Calculated properties

Compound, Space group, System, Method, (+/0) charge transition level above the VBM [eV], (+/0) charge transition level below the CBM [eV]
Ge2SiAs3, C2/m, "Te incorporated on the As sublattice (Te_As), Wyck. 4i, x/a = 0.34, y/b = 0, z/c = 0.95", hybrid DFT (HSE06), 1.06, 0.04